First-principles data

formula, space group, system, functional, result
Sr2CoTeO6, #14, at 600 K, r²SCAN+U, third-order force as a percentage of the second-order force for classical thermal displacements 22; percentage contribution of four-phonon processes to the scattering of heat-carrying phonons 23; off-diagonal contribution to lattice thermal conductivity in percent 34
Ga2VO4, #74, at 600 K, r²SCAN+U, third-order force as a percentage of the second-order force for classical thermal displacements 23; percentage contribution of four-phonon processes to the scattering of heat-carrying phonons 7; off-diagonal contribution to lattice thermal conductivity in percent 5
ordered W0.5Mo0.5Se1.5S0.5, #156, at 300 K, r²SCAN+rVV10, third-order force as a percentage of the second-order force for classical thermal displacements 12; percentage contribution of four-phonon processes to the scattering of heat-carrying phonons 3; off-diagonal contribution to lattice thermal conductivity in percent 0.00
MnAl2TeO8, #65, at 300 K, r²SCAN+U, third-order force as a percentage of the second-order force for classical thermal displacements 11; percentage contribution of four-phonon processes to the scattering of heat-carrying phonons 3; off-diagonal contribution to lattice thermal conductivity in percent 1
Zn2Ni3O8, #186, at 600 K, r²SCAN+U, third-order force as a percentage of the second-order force for classical thermal displacements 19; percentage contribution of four-phonon processes to the scattering of heat-carrying phonons 8; off-diagonal contribution to lattice thermal conductivity in percent 8
AgCdInSe3, Cm, at 300 K, r²SCAN+rVV10, third-order force as a percentage of the second-order force for classical thermal displacements 24; percentage contribution of four-phonon processes to the scattering of heat-carrying phonons 42; off-diagonal contribution to lattice thermal conductivity in percent 13
CeEr3S6, P21/m, at 600 K, DFT-r2SCAN, third-order force as a percentage of the second-order force for classical thermal displacements 24; percentage contribution of four-phonon processes to the scattering of heat-carrying phonons 9; off-diagonal contribution to lattice thermal conductivity in percent 15
BaSr5O6, #12, at 300 K, DFT-r2SCAN, third-order force as a percentage of the second-order force for classical thermal displacements 16; percentage contribution of four-phonon processes to the scattering of heat-carrying phonons 8
Ba2FeNbO6, #194, at 600 K, r²SCAN+U, third-order force as a percentage of the second-order force for classical thermal displacements 20; percentage contribution of four-phonon processes to the scattering of heat-carrying phonons 13; off-diagonal contribution to lattice thermal conductivity in percent 44
MgIrTaO6, P42nm, at 300 K, DFT-r2SCAN, third-order force as a percentage of the second-order force for classical thermal displacements 15; percentage contribution of four-phonon processes to the scattering of heat-carrying phonons 5; off-diagonal contribution to lattice thermal conductivity in percent 4
Ba2VO(PO4)2, #15, at 300 K, r²SCAN+U, third-order force as a percentage of the second-order force for classical thermal displacements 14; percentage contribution of four-phonon processes to the scattering of heat-carrying phonons 20; off-diagonal contribution to lattice thermal conductivity in percent 28
chalcopyrite CuBSe2, -, at 300 K, DFT-r2SCAN, third-order force as a percentage of the second-order force for classical thermal displacements 17; percentage contribution of four-phonon processes to the scattering of heat-carrying phonons 6; off-diagonal contribution to lattice thermal conductivity in percent 3
V3AsTe3, P63/m, at 600 K, DFT-r2SCAN, third-order force as a percentage of the second-order force for classical thermal displacements 25; percentage contribution of four-phonon processes to the scattering of heat-carrying phonons 6; off-diagonal contribution to lattice thermal conductivity in percent 7
Lu2WO6, #13, at 300 K, DFT-r2SCAN, third-order force as a percentage of the second-order force for classical thermal displacements 13; percentage contribution of four-phonon processes to the scattering of heat-carrying phonons 4; off-diagonal contribution to lattice thermal conductivity in percent 10
BiRuSe, #14, at 600 K, DFT-r2SCAN, third-order force as a percentage of the second-order force for classical thermal displacements 19; percentage contribution of four-phonon processes to the scattering of heat-carrying phonons 4; off-diagonal contribution to lattice thermal conductivity in percent 2
Rb2PdSe2, #71, at 300 K, r²SCAN+rVV10, third-order force as a percentage of the second-order force for classical thermal displacements 22; percentage contribution of four-phonon processes to the scattering of heat-carrying phonons 12; off-diagonal contribution to lattice thermal conductivity in percent 3